formula, symmetry, case, method, In-As bond length (most elongated bond) at an average linear strain of 10% [Å], In-As bond length (most elongated bond) at an average linear strain of 12% [Å], In-As bond length (most elongated bond) at an average linear strain of 14% [Å], In-As bond length (most elongated bond) at an average linear strain of 16% [Å], In-As bond length (most elongated bond) at an average linear strain of 18% [Å]
InAs, F-43m, in hydrostatic tension, r²SCAN, 2.910, 2.963, 3.016, 3.069, 3.122